When a nanosheet of HfS2 (+2% uniaxial strain along the shortest lattice vector) is calculated with RPBE, the electron affinity is 4.95 eV.
We ran HSE06 on a sheet of Sc2SeTe2 and found that its electron affinity is 4.67 eV.
When a nanosheet of ScSbSeTe2 is calculated with r2SCAN (remark: doubtful), the electron affinity is 4.71 eV.
We ran revTPSS on a nanosheet of HfZrN2Cl2 (remark: doubtful) and found that its electron affinity is 4.52 eV.
When a nanosheet of ZrTiSe4 is calculated with HSE03 (remark: doubtful: the step to a band edge, which was taken from another method's bands, may not hold here), the electron affinity is 5.25 eV.
When a sheet of Zn2NBr (+2% biaxial strain in its plane) is calculated with r²SCAN+D3(BJ) (remark: doubtful), the electron affinity is 3.64 eV.
When a nanosheet of LuNbN2Br2 (at the lattice parameters of ScNbN2Br2) is calculated with TPSS (remark: doubtful), the electron affinity is 5.74 eV.
We ran HSE06 on a sheet of GeBiSbTe4 (remark: doubtful) and found that its electron affinity is 4.21 eV.
We ran r²SCAN+rVV10 on a nanosheet of HfZrSnSe6 and found that its electron affinity is 5.77 eV.
When a nanosheet of SnPtSe4 (ΔL/L_0 = +2.4% along the in-plane direction orthogonal to a shortest lattice vector, other dimensions clamped) is calculated with PBE0@PBE, the electron affinity is 4.32 eV.
When a nanosheet of SnPtS4 is calculated with PBEsol, the electron affinity is 4.94 eV.
We ran r2SCAN on a sheet of Zr2SSe2Te (+1% biaxial strain in its plane) (remark: doubtful) and found that its electron affinity is 5.13 eV.
We ran r2SCAN on a nanosheet of WSSe (in-plane strain: -2%, biaxial) (remark: doubtful) and found that its electron affinity is 3.97 eV.
We ran HSE06@PBE on a nanosheet of MoW3S2Se6 (in-plane strain: +1%, biaxial) (remark: doubtful) and found that its electron affinity is 3.59 eV.
When a nanosheet of ScSb3Se2Te4 is calculated with PBEsol (remark: doubtful), the electron affinity is 4.14 eV.
When a nanosheet of InS is calculated with PBEsol+D3(BJ), the electron affinity is 4.61 eV.
We ran LDA on a nanosheet of CdTeMoO6 and found that its electron affinity is 5.07 eV.
When a nanosheet of InTe (at the lattice parameters of InSe) is calculated with LAK, the electron affinity is 3.52 eV.
When a nanosheet of GeBi2Se2Te2 is calculated with LDA (remark: doubtful), the electron affinity is 4.68 eV.
We ran LAK on a nanosheet of SnS (remark: doubtful) and found that its electron affinity is 4.20 eV.
We ran PBE on a nanosheet of MoSSe (remark: doubtful) and found that its electron affinity is 3.71 eV.
When a nanosheet of As3In2GaSe6Te3 is calculated with PBEsol (remark: doubtful), the electron affinity is 4.30 eV.
When a nanosheet of Bi5SbTe9 (in-plane strain: +0.5%, biaxial) is calculated with LDA, the electron affinity is 4.74 eV.
When a nanosheet of BiSbSe3 (in-plane strain: -2%, biaxial) is calculated with LDA (remark: doubtful), the electron affinity is 4.69 eV.
We ran PBEsol on a nanosheet of MnBiSbTe4 and found that its electron affinity is 4.15 eV.
We ran PBE on a nanosheet of SnBi2Te4 and found that its electron affinity is 4.40 eV.
We ran PBEsol on a nanosheet of CrPCl (remark: doubtful) and found that its electron affinity is 5.40 eV.
When a nanosheet of ZrSe2 is calculated with HSE06@PBE, the electron affinity is 4.68 eV.
When a nanosheet of MoTe2 is calculated with PBEsol, the electron affinity is 3.71 eV.
We ran LDA on a nanosheet of WMoO6 (remark: doubtful) and found that its electron affinity is 8.36 eV.
When a nanosheet of Ga4TeSe2S is calculated with r2SCAN (remark: doubtful), the electron affinity is 3.73 eV.
We ran HSE06@PBE on a sheet of HfPtSSe3 (+1% biaxial strain in its plane) (remark: doubtful) and found that its electron affinity is 4.63 eV.